Computed values

* CO₂ (Cc, #9): LDA theoretical band gap 6.98 eV
* aluminum indium arsenide (AlIn₅As₆) (P31m, #157): r2SCAN formation energy -0.42 eV/atom
* C₂H₅F₆N₂Sb (P2₁/c, #14): r2SCAN+D3(BJ) electron effective mass 1.21 m_e
* Hg6TeS3Se2, sheet, +0.8% biaxial strain in its plane: PBEsol (remark: doubtful) electron affinity 4.92 eV